compound, space group, system, method, result
K2Ge2Si2O7, P-3m1, -, r2SCAN meta-GGA, volume per atom 15 Å³/atom
Sr3Ga2O6, R3c, -, r2SCAN meta-GGA, E_form -2.6 eV per atom
Ba4CaSn11O16, Pm, -, r2SCANh, calculated energy band gap 2.8 eV
MnFe6Co, R-3m, -, r2SCAN meta-GGA, maximum local magnetic moment 3.44 μ_B; saturation magnetization 2.61 T; magnitude of the spin polarisation P at the Fermi energy 44 %; energy change from FM to the most stable non-FM ordering 45 meV per magnetic atom
SrAs2P, C2/m, -, r2SCAN meta-GGA, net spin moment 0.0 μB/atom
BaMg2Au3, P6/mmm, (10-10) surface, r2SCAN meta-GGA, E_surf 0.7 J m⁻²
ordered InSb0.5P0.5, P-4m2, -, r2SCAN+rVV10, density 5.32 g/cc; formation energy with respect to competing phases 51 meV/atom; atomisation energy per atom 3.13 eV per atom
Ta2Nb3O12, Pbcn, "neutral oxygen vacancy defect (Vac(O)), at the O-rich extreme", r2SCAN meta-GGA, formation enthalpy 6.0 eV
tricalcium uranate (Ca3UO6), R-3, -, HSE06 hybrid DFT, net spin moment 0.0 μB/atom
Ga3O3N, R-3m, -, r2SCAN+rVV10, density 6.29 g/cc; formation energy with respect to competing phases 40 meV/atom; atomisation energy per atom 4.87 eV per atom
Zr4SiC3, P63/mmc, interstitial oxygen (O(i)), DFT-LDA, binding energy of a single interstitial O atom 3.76 eV; change in cell volume induced by one extra oxygen atom 6.8 Å³; O-induced change in net cell magnetic moment (one atom added) 0.00 μ_B
CaGe2O5, Pbam, -, HSE06 hybrid DFT, calculated minimum direct band gap 4.88 eV; calculated E_gap with SO coupling 4.88 eV